RPBE at r2SCAN's lattice gives Si on C's site next to vanadium (V, which isn't a vacancy) on Si's site in 4H-SiC (P63mc) (4H polytype, charge 0, Cs but nearly C3v symmetry) an interatomic distance d_Si–Si from the defect Si, averaged over 3 adjacent Si atoms of 2.191 angstrom.